At the DD-RSH-CAM level, B replacing S in 2H-tungsten disulfide (space group P6₃/mmc) shows a dNN(B–W) at q = 0 of 2.08 angstrom, a displacement of B from the lattice site in charge state 0 of 0.57 angstrom, a dNN(B–W) at q = -1 of 2.11 angstrom and a displacement of B from the lattice site in charge state -1 of 0.54 angstrom.